According to r2SCAN+rVV10, non-crystalline As0.35Te0.6Se0.05 (remark: a learned potential made the glass; this method failed its lab check; its conductivities tend to be low) has an Allen–Feldman thermal conductivity κAF at T = 100 K of 0.125 W m⁻¹ K⁻¹, an Allen–Feldman thermal conductivity κAF at T = 150 K of 0.129 W m⁻¹ K⁻¹, an Allen–Feldman thermal conductivity κAF at T = 200 K of 0.131 W m⁻¹ K⁻¹, an Allen–Feldman thermal conductivity κAF at T = 250 K of 0.132 W m⁻¹ K⁻¹, an Allen–Feldman thermal conductivity κAF at T = 400 K of 0.133 W m⁻¹ K⁻¹ and an Allen–Feldman thermal conductivity κAF at T = 500 K of 0.133 W m⁻¹ K⁻¹.

At the r2SCAN+rVV10 level, non-crystalline Ge0.07Sb0.32Se0.61 (remark: a learned potential made the glass; this method failed its lab check; its conductivities tend to be low) shows an Allen–Feldman thermal conductivity κAF at T = 600 K of 0.168 W m⁻¹ K⁻¹.

At the r2SCAN+rVV10 level, amorphous Si77Y18B5 oxynitride with 43% N (remark: a learned potential made the glass; this method failed its lab check; its conductivities tend to be low) shows an Allen–Feldman thermal conductivity κAF at T = 100 K of 0.387 W m⁻¹ K⁻¹, an Allen–Feldman thermal conductivity κAF at T = 150 K of 0.572 W m⁻¹ K⁻¹, an Allen–Feldman thermal conductivity κAF at T = 200 K of 0.710 W m⁻¹ K⁻¹, an Allen–Feldman thermal conductivity κAF at T = 250 K of 0.813 W m⁻¹ K⁻¹, an Allen–Feldman thermal conductivity κAF at T = 400 K of 0.998 W m⁻¹ K⁻¹ and an Allen–Feldman thermal conductivity κAF at T = 500 K of 1.06 W m⁻¹ K⁻¹.

At the r2SCAN+rVV10 level, non-crystalline As–Te (20 at.% As and 80 at.% Te) (remark: a learned potential made the glass; this method failed its lab check; its conductivities tend to be low) shows an Allen–Feldman thermal conductivity κAF at T = 600 K of 0.140 W m⁻¹ K⁻¹.

According to r2SCAN+rVV10, non-crystalline Si0.41B0.29Ca0.16Y0.14O1.63 (remark: a learned potential made the glass; this method failed its lab check; its conductivities tend to be low) has an Allen–Feldman thermal conductivity κAF at T = 600 K of 0.837 W m⁻¹ K⁻¹.

According to r2SCAN+rVV10, amorphous Y38Zn36Si26 oxide (remark: a learned potential made the glass; this method failed its lab check; its conductivities tend to be low) has an Allen–Feldman thermal conductivity κAF at T = 600 K of 0.847 W m⁻¹ K⁻¹.

According to r2SCAN+rVV10, non-crystalline La0.47Al0.28Hf0.25O1.63 (remark: a learned potential made the glass; this method failed its lab check; its conductivities tend to be low) has an Allen–Feldman thermal conductivity κAF at T = 600 K of 0.840 W m⁻¹ K⁻¹.

At the r2SCAN+rVV10 level, amorphous C48Si39N13 at 2.506 g/cm³ (remark: a learned potential made the glass; this method failed its lab check; its conductivities tend to be low) shows an Allen–Feldman thermal conductivity κAF at T = 600 K of 1.36 W m⁻¹ K⁻¹.